Computed values

ZrCuSi2 in P4/nmm, (100) slab, d_slab = 5.5 Å / rev-vdW-DF2 (remark: doubtful: it includes the strain energy of another functional's geometry) / surface energy 2.14 J/m²
ScPdGa in P-6m2 / HSEsol / density of states within about 0.2 eV of the Fermi level 0.424 states/eV per atom / mean Fermi velocity 5.857 10⁵ m/s
Hf3ZrN2 in P-3m1, neutral Zr_i center, 36-atom cell, μ_i = μ_i(pure element) / LDA (remark: doubtful: it includes the strain energy of another functional's geometry) / formation energy 4.75 eV
Sr4Ga3Ge in Pmm2, La_Sr center (next to 5 Ga and 2 Ge), on 1 of 16 sublattice sites / HSE06 / density of states within about 0.4 eV of the Fermi level 0.510 states/eV per atom
Nb6MoRu in I4/mmm / r²SCAN / formation energy -0.17 eV per atom
In5Ga2N7 in I-4m2 / r2SCAN+rVV10 / formation energy -0.26 eV per atom
AgAl3As2Te2 in P-4m2, Cu_Ag center, on 1 of 4 sublattice sites / r²SCAN / substitution energy 0.05 eV
NaMgCuF6 in P312 / SevenNet-l3i5 (machine-learned potential) / elastic constant C44 16.59 GPa / Poisson's ratio (Hill average) 0.289 / longitudinal speed of sound in a polycrystal 4.498 km/s / transverse speed of sound in a polycrystal 2.451 km/s / elastic Debye temperature 348.1 K
KMnVF6 in P312 / PBEsol (remark: without LO-TO splitting) / highest zone-center phonon 486 cm⁻¹
ZrSn4S7Se3 in P3m1, P_Se center (site 1 of 3), on 1 of 9 sublattice sites / rVV10 / substitution energy 1.70 eV
Mn2Ge in P6_3/mmc, (10-10) slab, d_slab = 3.6 Å / PBEsol / density of states within about 0.2 eV of the Fermi level 1.131 states/eV per atom / spin polarisation near the Fermi level -27.65 % / largest spin moment on one atom 3.284 μB
Sr2LaTaO6 in C2/m / MS0 / electron effective mass 0.81 electron masses
HfNbNiGe2 in C2/m, Pt_Ni center, on 1 of 6 sublattice sites / optB88-vdW / density of states within about 0.4 eV of the Fermi level 0.503 states/eV per atom
ZrPd14In in P4/mmm, neutral Zr_Pd center (site 2 of 5), 32-atom cell, μ_i = μ_i(pure element) / r²SCAN / formation energy -3.16 eV
MgNb2Ir3 in P4/mmm / r²SCAN / volume 15.6 Å³ per atom
RhCo3Pt, (11-20) film, about 8 Å thick, with Cu for the outermost Rh / HISS / density of states within about 0.2 eV of the Fermi level 0.153 states/eV per atom / spin polarisation near the Fermi level 60.41 % / largest spin moment on one atom 2.318 μB